Computed values

r²SCAN+rVV10 gives cubic Bi4Ba3O12 [Im-3m, no. 229] a polarization-dependent reflectance difference (633 nm) of 0 points, an average interband ε_2 from 800 to 2500 nm of 4.1, a volume-normalized absorption cross-section of a small spherical particle in water, averaged over λ = 700–1350 nm of 33.5 μm² per μm³ and a volume-normalized absorption cross-section of a small spherical particle in water, averaged over λ = 400–700 nm of 9.2 μm² per μm³.

r²SCAN+rVV10 predicts that Sn3Ta2O6 [P63/mcm] has a polarization-dependent reflectance difference (633 nm) of 71 points.

r2SCAN gives tetragonal ZrHf2LiN4 [P4/mmm, no. 123] a polarization-dependent reflectance difference (633 nm) of 0 points, an average interband ε_2 from 800 to 2500 nm of 0.1, a volume-normalized absorption cross-section of a small spherical particle in water, averaged over λ = 700–1350 nm of 32.4 μm² per μm³ and a volume-normalized absorption cross-section of a small spherical particle in water, averaged over λ = 400–700 nm of 5.9 μm² per μm³.

r2SCAN predicts that PdAlO2 [R-3m] has a polarization-dependent reflectance difference (633 nm) of 18 points, an average interband ε_2 from 800 to 2500 nm of 3.9, a volume-normalized absorption cross-section of a small spherical particle in water, averaged over λ = 700–1350 nm of 12.0 μm² per μm³ and a volume-normalized absorption cross-section of a small spherical particle in water, averaged over λ = 400–700 nm of 30.7 μm² per μm³.

r²SCAN+rVV10 predicts that cubic GaIn2O4 [Fd-3m, no. 227] has a polarization-dependent reflectance difference (633 nm) of 0 points, an average interband ε_2 from 800 to 2500 nm of 1.3, a volume-normalized absorption cross-section of a small spherical particle in water, averaged over λ = 700–1350 nm of 38.5 μm² per μm³ and a volume-normalized absorption cross-section of a small spherical particle in water, averaged over λ = 400–700 nm of 14.2 μm² per μm³.

r²SCAN+rVV10 predicts that orthorhombic Ag4Ba4Li2K2Po3Te9 [Pmm2, no. 25] (wavelength: 633, thickness: 10) has a polarization-dependent reflectance difference (633 nm) of 41 points and a color coordinate difference a* − b* of 38.

r2SCAN predicts that tetragonal PdCa2Na7 [P4/mmm, no. 123] has a polarization-dependent reflectance difference (633 nm) of 3 points, an average interband ε_2 from 800 to 2500 nm of 11.9, a volume-normalized absorption cross-section of a small spherical particle in water, averaged over λ = 700–1350 nm of 1.9 μm² per μm³ and a volume-normalized absorption cross-section of a small spherical particle in water, averaged over λ = 400–700 nm of 115.9 μm² per μm³.

r2SCAN predicts that orthorhombic HfSc3N4 [Cmmm, no. 65] (wavelength: 633, thickness: 10) has a polarization-dependent reflectance difference (633 nm) of 0 points.